Computed values

With r2SCAN + Boltzmann transport with a constant relaxation time, we obtain for CrB-type HfAl in Cmcm (r2SCAN structure, axes a < c < b) (remark: this method missed its lab check on Hall coefficients for a constant mean free path; so anisotropic that a polycrystal's value can lie far from the mean) an ordinary weak-field Hall coefficient at 295 K (negative if electron-like) (field along a) of 10.7 ×10⁻¹⁰ m³/C, an ordinary weak-field Hall coefficient at 295 K (negative if electron-like) (field along b) of 0.744 ×10⁻¹⁰ m³/C, an ordinary weak-field Hall coefficient at 295 K (negative if electron-like) (field along c) of 0.999 ×10⁻¹⁰ m³/C and an ordinary weak-field Hall coefficient at 295 K (negative if electron-like) (averaged over directions) of 4.16 ×10⁻¹⁰ m³/C.
With PBEsol + Boltzmann transport with a constant mean free path, we obtain for ZrSi2 in Cmcm (r2SCAN structure, axes c < a < b) (remark: the same calculation in r2SCAN missed its lab check; a component's sign depends on the scattering that is assumed; so anisotropic that a polycrystal's value can lie far from the mean) an ordinary weak-field Hall coefficient at 295 K (negative if electron-like) (field along a) of -17.5 ×10⁻¹⁰ m³/C, an ordinary weak-field Hall coefficient at 295 K (negative if electron-like) (field along b) of -5.41 ×10⁻¹⁰ m³/C, an ordinary weak-field Hall coefficient at 295 K (negative if electron-like) (field along c) of -18.7 ×10⁻¹⁰ m³/C and an ordinary weak-field Hall coefficient at 295 K (negative if electron-like) (averaged over directions) of -13.9 ×10⁻¹⁰ m³/C.
With r2SCAN + Boltzmann transport with a constant mean free path, we obtain for Lu6Ni2Sn in Immm (r2SCAN structure, axes a < b < c) (remark: this method missed its lab check; the bands' parts of the mean Hall coefficient nearly cancel, so unequal scattering could change even its sign) an ordinary weak-field Hall coefficient at 295 K (negative if electron-like) (field along a) of -6.63 ×10⁻¹⁰ m³/C, an ordinary weak-field Hall coefficient at 295 K (negative if electron-like) (field along b) of 7.86 ×10⁻¹⁰ m³/C, an ordinary weak-field Hall coefficient at 295 K (negative if electron-like) (field along c) of 3.33 ×10⁻¹⁰ m³/C and an ordinary weak-field Hall coefficient at 295 K (negative if electron-like) (averaged over directions) of 1.52 ×10⁻¹⁰ m³/C.
With r2SCAN + spin-orbit coupling + Boltzmann transport with a constant mean free path, we obtain for NiAs-type NbS (geometry optimized at the r²SCAN level) (remark: the same calculation in r2SCAN missed its lab check; the lattice has imaginary phonons at 295 K in one or more functionals) an ordinary weak-field Hall coefficient at 295 K (negative if electron-like) (field along a) of -1.96 ×10⁻¹⁰ m³/C, an ordinary weak-field Hall coefficient at 295 K (negative if electron-like) (field along c) of -0.372 ×10⁻¹⁰ m³/C and an ordinary weak-field Hall coefficient at 295 K (negative if electron-like) (averaged over directions) of -1.43 ×10⁻¹⁰ m³/C.